First-principles data

α-cristobalite germanium dioxide (space group P41212) was studied in r2SCAN meta-GGA, where its formation energy equals -1.75 eV per atom. In experiments on GeO2 (phase not stated), the formation enthalpy is -2.004 eV/atom (298 K).

Within r2SCAN meta-GGA, Sc4AsS3 (space group I4/mmm) is found to have a formation energy of -2.00 eV per atom.

Within r2SCAN+U, K2Cu(CO3)2 (space group Fdd2) is found to have a formation energy of -1.70 eV per atom.

Within r2SCAN meta-GGA, monoclinic zinc tungstate is found to have a formation energy of -2.14 eV per atom. In the lab, ZnWO4 (P2/c) shows a formation enthalpy of -293 kcal/mol (298 K).

the Mn-Fe-Co compound Mn4FeCo3 (space group Immm) was studied in r2SCAN meta-GGA, where its formation energy equals -0.17 eV per atom.

cesium scandium fluoride (CsSc2F7) (space group Cmmm) was studied in r2SCAN+rVV10, where its formation energy equals -4.10 eV per atom.

iron silicide (Fe5Si) (space group P-3m1) was studied in r2SCAN meta-GGA, where its formation energy equals -0.16 eV per atom.

ScZr9Al2 (space group P4/mmm) was studied in r2SCAN meta-GGA, where its formation energy equals -0.17 eV per atom.

ordered CaTe0.25S0.75 (space group Pm-3m) was studied in r2SCAN meta-GGA, where its formation energy equals -2.23 eV per atom.

Sc2Ni3Ga5 (space group Cmc21) was studied in r2SCAN meta-GGA, where its formation energy equals -0.58 eV per atom.

Within HSE06 hybrid DFT, magnesium chromium vanadium oxide (MgCrVO4) (space group Imma) is found to have a formation energy of -2.69 eV per atom.

Within r2SCAN meta-GGA, titanium arsenide (Ti4As3) (space group I-43d) is found to have a formation energy of -0.99 eV per atom.

potassium cobalt selenide (KCo2Se3) (space group P21/m) was studied in r2SCANh, where its formation energy equals -0.65 eV per atom.

the Sc-Co-Sn compound Sc3Co8Sn (space group R3m) was studied in r2SCAN meta-GGA, where its formation energy equals -0.23 eV per atom.

PbZn2F6 (space group P-31m) was studied in r2SCAN meta-GGA, where its formation energy equals -2.57 eV per atom.

gadolinium gallium oxide (Gd3GaO6) (space group Cmc21) was studied in r2SCAN meta-GGA, where its formation energy equals -3.35 eV per atom.

Within r2SCAN+U, Al4V2O9 (space group P-3c1) is found to have a formation energy of -3.07 eV per atom.

Within r2SCAN meta-GGA, sodium bromide (space group P63/mmc) is found to have a formation energy of -1.75 eV per atom. Measurements on NaBr (cubic, Fm-3m) find a formation enthalpy of -361 kJ/mol (298 K).

Cd2Sn2AsP3 (space group C2) was studied in r2SCAN meta-GGA, where its formation energy equals -0.18 eV per atom.

sodium gallium phosphide (NaGaP) (space group C2/m) was studied in r2SCAN meta-GGA, where its formation energy equals -0.50 eV per atom.

calcium hydride (space group P42/mnm) (NM calculation) was studied in r2SCAN meta-GGA, where its formation energy equals -0.55 eV per atom. Measurements on CaH2 (Pnma) find a formation enthalpy of -186 kJ/mol, or -0.643 eV/atom (298 K, standard heat of formation).

alpha-alumina was studied in r2SCAN+rVV10, where its formation energy equals -3.37 eV per atom. In the lab, it shows a formation enthalpy of -1674.8 kJ/mol (corundum, 298 K).

lanthanum gold telluride (LaAuTe2) (space group P3m1) (NM calculation) was studied in r2SCAN meta-GGA, where its formation energy equals -1.12 eV per atom.

neodymium nickel carbide (NdNiC) (space group P42/mmc) was studied in r2SCAN meta-GGA, where its formation energy equals -0.36 eV per atom.

Within r2SCAN meta-GGA, nickel iridium silicide (NiIrSi) (space group Pnma) is found to have a formation energy of -0.54 eV per atom.

Within r2SCAN meta-GGA, lithium magnesium arsenide (LiMgAs) (space group F-43m) is found to have a formation energy of -0.89 eV per atom.

Within r2SCAN meta-GGA, the La-Zn-Sn compound LaZnSn (space group P63/mmc) is found to have a formation energy of -0.77 eV per atom.

Within r2SCAN meta-GGA, alpha-PbO2-type calcium chloride is found to have a formation energy of -2.74 eV per atom. In the lab, CaCl2 (Pnnm) shows a formation enthalpy of -795 kJ/mol (standard enthalpy, from Born-Haber cycle data).

Within r2SCAN meta-GGA, the Fe-Co-Al compound Fe14CoAl (space group Cmmm) is found to have a formation energy of -0.07 eV per atom.

Within r2SCAN meta-GGA, cobalt triphosphide skutterudite is found to have a formation energy of -0.51 eV per atom. In experiments on it, the formation enthalpy is -65 kcal/mol (298 K).

Within r2SCAN meta-GGA, the Mn-Fe-Al compound Mn2Fe3Al4 (space group I4/mmm) is found to have a formation energy of -0.22 eV per atom.

Within r2SCAN meta-GGA, yttrium nickel arsenide (YNi4As2) (space group P42/mnm) is found to have a formation energy of -0.65 eV per atom.